orthorhombic Sc3P in Pnma, Hf_{Sc} defect (3-fold site), 1 in every 24 substituted | r²SCAN | substitution energy 0.29 eV
monoclinic In2PAs in Cm, As_{P}^{×} defect (site 1 of 2), pure-element reservoirs, 32-atom supercell | r2SCAN+D3(BJ) | defect formation energy -0.01 eV
TaWMo3S10 in Cm, sheet, 1 layer | r2SCAN+D3(BJ) | mean distance to the nearest neighbour 2.407 Å | height between the outermost atoms 3.121 Å | lattice constant a 3.212 Å | lattice constant b 27.84 Å
trigonal ScNi2P2 in P-3m1, Ni_{P}^{×} defect, pure-element reservoirs, 30-atom supercell | GGA-PBEsol | defect formation energy 3.09 eV
tetragonal Ta8Nb in I4/mmm | r2SCAN+rVV10 | density of states within about 0.4 eV of the Fermi level 1.286 states/eV per atom
hexagonal Rh6In3B2Sn2 in P-62m, Vac_{In}^{×} defect, cell size N_atoms = 26 | GGA-PBEsol | density of states within about 0.4 eV of the Fermi level 0.433 states/eV per atom
Mn2Fe in C2/c, (001) surface, 3.9 Å film | r2SCAN+rVV10 | work function 5.17 eV
MgLa2ZrO6 in P21/c, (010) surface, 8.6 Å film | r2SCAN+D3(BJ) | electron affinity 1.93 eV
AuSb4Te7 in P-3m1 | r2SCAN+D3(BJ) | lattice constant a 4.252 Å | lattice constant c 23.68 Å
orthorhombic SnSi5C6 in C222, P_{C} defect (next to 4 Si), 1 in every 12 substituted | PBEsol+D3(BJ) (remark: doubtful: it includes the strain energy of another functional's geometry) | substitution energy 1.57 eV
rhombohedral Cd4Hg3S6Se in R3m, Vac_{S}^{×} defect (site 6 of 6), cell size N_atoms = 42 | r²SCAN | net spin moment of the cell 0.000 μB | largest spin moment on one atom 0.000 μB
tetragonal TlGa3S4 in I422 | LDA (remark: doubtful: the gap is so narrow that the bands may be crossed or inverted) | computed band gap 0.08 eV
monoclinic W3Al8 in C2/m | GGA-PBEsol | energy of formation -0.16 eV/atom
RhCoP in P4/nmm, (101) surface, 9.0 Å film | LDA (remark: doubtful: it includes the strain energy of another functional's geometry) | surface energy 2.74 J/m2
rhombohedral Ti4Rh3 in R-3 | r²SCAN | lattice constant a 11.59 Å | lattice constant c 5.350 Å
trigonal Sc3InAl2N6 in P-3m1, In_{Al}^{×} defect, pure-element reservoirs, 48-atom supercell | GGA-PBEsol | defect formation energy 3.37 eV
Th2Al2C3 in Pnnm | HSE (remark: doubtful: it includes the strain energy of another functional's geometry) | energy of formation -0.45 eV/atom
orthorhombic LaPd in Pnma, Zr_{La} defect, 12.5% Zr doping | r²SCAN | density of states within about 0.4 eV of the Fermi level 0.728 states/eV per atom
In2CS in P-4m2 | GGA-PBEsol | computed band gap 0.43 eV
(1 1 0)-oriented orthorhombic TaNbSi surface in Fmmm, 8.8 Å slab | r²SCAN | surface energy 2.55 J/m2
monoclinic Ba2Bi2O2Te3 in C2/m | SevenNet-0 (machine-learned potential) | energy of formation -1.39 eV/atom
Hf4Zr3Ti in Pmn21, W substituting for Zr (site 1 of 2), 1 in 12 | HSE | density of states within about 0.4 eV of the Fermi level 0.689 states/eV per atom
(1 0 0)-oriented monoclinic Sr2In3Bi2 surface in C2/m, 11.2 Å slab | LDA | density of states within about 0.2 eV of the Fermi level 0.491 states/eV per atom
(0 1 0)-oriented monoclinic Ga4N2PAs surface in Cm, 5.3 Å slab | r2SCAN+D4 (remark: doubtful: it includes the strain energy of another functional's geometry) | surface energy 0.70 J/m2
L10 TiAl | PBEsol+U | density of states within about 0.4 eV of the Fermi level 0.895 states/eV per atom
(10-10)-oriented hexagonal Hf6PtSe2 surface in P-62m, 19.2 Å slab | GGA-PBEsol | density of states within about 0.2 eV of the Fermi level 0.733 states/eV per atom
Mg5Y in R32, (10-10) surface, 8.0 Å film | GGA-PBEsol | work function 3.32 eV
orthorhombic CsNa2Bi in Pmmn, Ge_{Bi} defect, 25% Ge doping | r²SCAN | lattice constant a 5.432 Å | mean distance from the doped site to its 6 nearest neighbours 3.118 Å | change in volume per atom -1.791 %
monoclinic TiAl7 in P2/m, N_{i}^{×} defect, cell size N_atoms = 32 | GGA-PBEsol | density of states within about 0.4 eV of the Fermi level 0.486 states/eV per atom
(11-20)-oriented hexagonal ZrTa2NbN4 surface in P-6m2, 6.0 Å slab | r2SCAN+D3(BJ) | surface energy 3.06 J/m2
monoclinic Mo2W2ReS9Te in Cm | rVV10 | energy of formation -0.72 eV/atom
(1 0 0)-oriented tetragonal IrRhCo2 surface in I-4m2, 5.4 Å slab | r²SCAN | work function 4.83 eV